Calculated properties

According to r2SCAN+D3(BJ), a neutral Cu vacancy (site 1 of 5) in Cu5Si [Cm] (36-atom cell) has a density of states within about 0.4 eV of the Fermi level of 0.286 states/eV per atom.

According to BEEF-vdW, a tellurium substitutional on selenium (2-fold site) in a sheet of WSnS2Se2 (12.5% Te) (remark: doubtful) has a density of states within about 0.4 eV of the Fermi level of 0.382 states/eV per atom.

At the r²SCAN level, tetragonal Sr2Pt4AlGe3 [P-4m2] shows a density of states within about 0.4 eV of the Fermi level of 0.507 states/eV per atom.

According to r2SCAN+D3(BJ), Ga substituting for Zn in Sr2ZnIn2 [C2/m] (1 in 6) has a density of states within about 0.4 eV of the Fermi level of 0.588 states/eV per atom.

At the GGA-PBEsol level, In substituting for Ag in Mg2Au2Ag [P4/mbm] (1 in 8) shows a density of states within about 0.4 eV of the Fermi level of 0.295 states/eV per atom.

According to HSE, YbPt2B [P6222] has a density of states within about 0.4 eV of the Fermi level of 0.731 states/eV per atom.

At the GGA-PBEsol level, a cadmium substitutional on gold in rhombohedral Y4AuCu2Zn [R-3m] (1 in 4) shows a density of states within about 0.4 eV of the Fermi level of 0.776 states/eV per atom.

At the rSCAN level, the neutral carbon vacancy (site 3 of 3) in tetragonal Si6C5Ge [P-4m2] (48-atom cell) (remark: doubtful: the cell's symmetry or starting geometry may have kept it from a lower structure) shows a density of states within about 0.4 eV of the Fermi level of 0.150 states/eV per atom.